Calculated properties

crystal & case & method & remark & result \\
\hline
the reaction SiH2N(C(CH3)(NCH3))(CH3)* → Me-amd* + SiH2* on Cu(111) & Me-amd: N,N'-dimethylacetamidinate & harmonic transition-state theory on r2SCAN+rVV10//rev-vdW-DF2 & the same calculation in rev-vdW-DF2 missed its lab check on barriers & base-10 logarithm of the forward reaction rate constant in s⁻¹ at 200 °C 5.6; base-10 logarithm of the forward reaction rate constant in s⁻¹ at 300 °C 6.8; base-10 logarithm of the forward reaction rate constant in s⁻¹ at 400 °C 7.6; log10 of the reverse reaction rate per site in s⁻¹ at unit coverages and 300 °C 9.7 \\
CH₂CO* dissociation into CH₂* and CO* on Pt(111) & - & harmonic transition-state theory on RPBE//rev-vdW-DF2 & - & base-10 logarithm of the forward reaction rate constant in s⁻¹ at 200 °C 3.6; base-10 logarithm of the forward reaction rate constant in s⁻¹ at 300 °C 5.4; base-10 logarithm of the forward reaction rate constant in s⁻¹ at 400 °C 6.6; log10 of the reverse reaction rate per site in s⁻¹ at unit coverages and 300 °C 1.8; common logarithm of the reaction probability per molecule striking the surface from the gas at 300 °C -3.1 \\